{"compound": "gas-phase dissociative ionization e⁻ + SbMe3 → SbMe2 + CH3⁺ + 2 e⁻", "method": "PBE0-D3(BJ)//ωB97X-D3(BJ)", "remark": "not checked against measurements", "reaction threshold energy from thermochemistry at 0 K [eV]": 12.45}
{"compound": "gas-phase dissociative electron attachment e⁻ + CH2SiMe3 → SiMe3 + CH2⁻", "system": "parent molecule: trimethylsilylmethyl radical", "method": "CCSD(T)//ωB97X-D3(BJ)", "remark": "not checked against measurements", "reaction threshold energy from thermochemistry at 0 K [eV]": 3.71}
{"compound": "Cl-loss channel forming HfCl⁻ in DEA to gaseous HfCl2", "method": "ωB97M-V//ωB97X-D3(BJ)", "remark": "not checked against measurements", "reaction threshold energy from thermochemistry at 0 K [eV]": 4.93}
{"compound": "gas-phase dissociative ionization e⁻ + GaMe2(StBu) → GaMe2 + StBu⁺ (rearranged) + 2 e⁻", "method": "B2GP-PLYP-D3(BJ)//ωB97X-D3(BJ)", "remark": "not checked against measurements", "reaction threshold energy from thermochemistry at 0 K [eV]": 10.00}
{"compound": "gas-phase dissociative ionization e⁻ + Co(MeCp)(CO) → Co(CO)⁺ + MeCp + 2 e⁻", "method": "PBE0-D3(BJ)//ωB97X-D3(BJ)", "remark": "not checked against measurements", "reaction threshold energy from thermochemistry at 0 K [eV]": 10.55}
{"compound": "the gas-phase dissociative ionization e⁻ + TiHF2 → TiHF⁺ + F + 2 e⁻", "method": "B2GP-PLYP-D3(BJ)//ωB97X-D3(BJ)", "remark": "not checked against measurements", "reaction threshold energy from thermochemistry at 0 K [eV]": 14.02}
{"compound": "electron ionization of gaseous ReO3(NH2) with neutral loss of ReO3 to leave NH2⁺ and 2 free electrons", "method": "B2GP-PLYP-D3(BJ)//ωB97X-D3(BJ)", "remark": "not checked against measurements", "reaction threshold energy from thermochemistry at 0 K [eV]": 15.19}
{"compound": "gas-phase dissociative ionization e⁻ + FeCp(SiH3)(CO)2 → FeCp(CO)2⁺ + SiH3 + 2 e⁻", "method": "PBE0-D3(BJ)//ωB97X-D3(BJ)", "remark": "not checked against measurements; the double hybrid and the other functionals disagree", "reaction threshold energy from thermochemistry at 0 K [eV]": 9.40}
{"compound": "the gas-phase dissociative electron attachment e⁻ + Cu(OH)(dmap) → Cu(dmap)⁻ + OH", "system": "dmap: 1-dimethylamino-2-propoxo", "method": "ωB97M-V//ωB97X-D3(BJ)", "remark": "not checked against measurements", "reaction threshold energy from thermochemistry at 0 K [eV]": 2.91}
{"compound": "gas-phase dissociative ionization e⁻ + EtSH → CH3CH2S + H⁺ + 2 e⁻", "system": "parent molecule: ethanethiol", "method": "r2SCAN-D4//ωB97X-D3(BJ)", "remark": "not checked against measurements", "reaction threshold energy from thermochemistry at 0 K [eV]": 17.16}
{"compound": "dissociative attachment of a free electron to an isolated PO molecule producing P and O⁻", "method": "ωB97M-V//ωB97X-D3(BJ)", "remark": "not checked against measurements", "reaction threshold energy from thermochemistry at 0 K [eV]": 4.76}
{"compound": "the gas-phase dissociative ionization e⁻ + AlMe(CF3) → Al(CF3)⁺ + CH3 + 2 e⁻", "method": "B2GP-PLYP-D3(BJ)//ωB97X-D3(BJ)", "remark": "not checked against measurements", "reaction threshold energy from thermochemistry at 0 K [eV]": 10.44}
{"compound": "dissociative electron attachment to gas-phase CF2ClI yielding I⁻ and CF2Cl", "method": "r2SCAN-D4//ωB97X-D3(BJ)", "remark": "not checked against measurements", "reaction threshold energy from thermochemistry at 0 K [eV]": -1.06}
{"compound": "gas-phase ion-pair formation e⁻ + RuCp(dmpd) → Ru(dmpd)⁺ + Cp⁻ + e⁻", "system": "dmpd: 2,4-dimethylpentadienyl", "method": "B2GP-PLYP-D3(BJ)//ωB97X-D3(BJ)", "remark": "not checked against measurements", "reaction threshold energy from thermochemistry at 0 K [eV]": 9.35}
{"compound": "gas-phase dissociative electron attachment e⁻ + HfMe3 → HfMe2 + CH3⁻", "method": "r2SCAN-D4//ωB97X-D3(BJ)", "remark": "not checked against measurements; the spin-orbit correction may lower a closed shell slightly too much", "reaction threshold energy from thermochemistry at 0 K [eV]": 3.24}
{"compound": "the gas-phase dissociative electron attachment e⁻ + PH2(vinyl) → PH2 + C2H3⁻", "method": "r2SCAN-D4//ωB97X-D3(BJ)", "remark": "not checked against measurements", "reaction threshold energy from thermochemistry at 0 K [eV]": 2.69}